Hg1 Pb1 Se2 [P-4m2] by RPA@r²SCAN -> E_mix (ref. HgSe and PbSe, both F-43m) 43.33 meV per atom
HgPb3Se4 [P-43m] by GAM (remark: doubtful: the cell and its end members may not have kept one structure) -> E_mix (ref. HgSe and PbSe, both F-43m) 25.99 meV per atom